{"formula": "TaSi2", "sg": "I4/mmm", "xc": "r²SCAN", "average surface energy γ_avg of the Wulff particle [J m-2]": 2.14, "fractional area of the dominant set of symmetry-equivalent faces on the Wulff polyhedron [%]": 33, "equilibrium crystal shape (ECS) flatness": 1.13, "elongation of the Wulff polyhedron": 1, "sphericity Ψ of the equilibrium particle shape": 0.97, "5 nm particle formation energy [eV atom⁻¹]": -0.137}